Simulation summary

GaN(0001) with an F to top-Ga ratio of 3:4, recoil ejection of N from the surface, kick along the outward normal to the N atom, which has 4 N-Ga bonds to the surface and lies 2.34 Å below the highest atom, 1.05 nm² cell at 0 K, one trajectory after a recoil of 11.44 eV
functional: r²SCAN molecular dynamics
magnetic moment within the N's atomic spheres (at 56.39 fs): 1.84 μB
magnetic moment within the N's atomic spheres (at 71.01 fs): 1.89 μB